Na4RuIrO6 (C2) | DFT-PBEsol | shortest Ir–X distance (X in the first shell): 2.042 angstrom | longest Ir–X distance (X = first-shell neighbor): 2.052 angstrom
IrRu3O8 (P2/m, No. 10) | DFT-PBE | shortest Ir–X distance (X in the first shell): 1.974 angstrom | longest Ir–X distance (X = first-shell neighbor): 2.006 angstrom
Ni7IrSi8 (Cm, No. 8) | DFT-PBEsol | shortest Ir–X distance (X in the first shell): 2.345 angstrom | longest Ir–X distance (X = first-shell neighbor): 2.757 angstrom
PdIrTi2Si4 (Pm, No. 6) | DFT-r2SCAN | shortest Ir–X distance (X in the first shell): 2.401 angstrom | longest Ir–X distance (X = first-shell neighbor): 2.654 angstrom